DFT results

eulytine (bismuth orthosilicate), W substituting for Bi, 1 in 8 / HSE06 (remark: doubtful: the result may have an error that comes from the set-up or the analysis) / maximum local spin moment: 1.605 Bohr magnetons
Co2Sc5 (C2/c) / r²SCAN+rVV10 (remark: doubtful: it includes the strain energy of another functional's geometry) / E_form: -0.2 eV/atom
ferroelectric α-K2ZnBr4 (P21) / WC / computed largest gap near E_F: 3.965 eV / computed energy of the lowest unoccupied state relative to the highest occupied state: 3.965 eV
Pt2Sn3 (P63/mmc), Ru substituting for Sn (10-fold site), 16.7% Ru / PBEsol / DOS within ~0.4 eV of E_F: 0.628 states/eV per atom
InNb2 (I4/mmm), neutral missing Nb atom, 27-atom cell / HSE06 / DOS within ~0.4 eV of E_F: 0.593 states/eV per atom
CoCuGaO4 (Imma), Rh substituting for Co, 1 in 4 / HSE06 (remark: not the ground state; doubtful) / net μ_spin per cell: 14 Bohr magnetons / maximum local spin moment: 2.763 Bohr magnetons
AsCaCu (P6_3/mmc), Ge substituting for As, 1 in 8 / mBEEF (remark: doubtful: it includes the strain energy of another functional's geometry) / substitution energy E_sub: 1.1 eV
(001) AuCu surface (I4_1/amd), 12.0 Å film / HSE06 (remark: doubtful: it includes the strain energy of another functional's geometry) / specific surface energy: 1.1 J/m²